Computed values

## Mn2CoSn (space group F-43m, No. 216), Zn(Mn) (next to 4 Co and 4 Mn), 1-in-16 replacement
r2SCAN meta-GGA results
density of states N(E) averaged over approximately E_F ± 0.4 eV: 0.703 states/eV per atom
electron spin polarization in an energy window around E_F: -52.09 %
total magnetic moment per cell: 63.71 μ_B
largest on-site spin moment: 3.638 μ_B

## RhZn2Ga (space group P6_3/mmc, No. 194), (11-20) surface, film 10.4 angstroms in thickness
HSE06 hybrid DFT results
workfunction: 4.52 eV

## HfPd2Ag (space group P4/mmm, No. 123)
PET-OMat-S (machine-learned potential) results
lowest Γ-point phonon frequency excluding acoustic modes (imaginary reported as negative): 91.46 cm-1

## zirconium ditelluride (space group R-3m, No. 166), two-dimensional (2D) nanosheet, 1 layer thick
MS-PBEl results
remark: doubtful
workfunction: 4.80 eV

## Sn2HfF8 (space group C2/m, No. 12), two-dimensional (2D) nanosheet, 2-layer slab
rVV10 results
computed band-gap energy: 4.33 eV

## 1T-TiSSe (space group P3m1, No. 156)
r2SCAN+D3(BJ) results
a-axis length: 3.467 Å
lattice parameter c: 5.887 Å
D_calc: 4.304 g cm⁻³
⟨d_NN⟩: 2.457 Å
mean interlayer spacing ⟨d⟩: 5.887 Å

## BaYIn2 (space group P4/mmm, No. 123), Ca(Ba), 1-in-8 replacement
HSE06 hybrid DFT results
substitutional energy: 0.30 eV

## KScRu2O6 (space group Imm2, No. 44), (100) surface, film 5.6 angstroms in thickness
DFT (PBEsol) results
total magnetic moment per atom: 0.00 Bohr magnetons per atom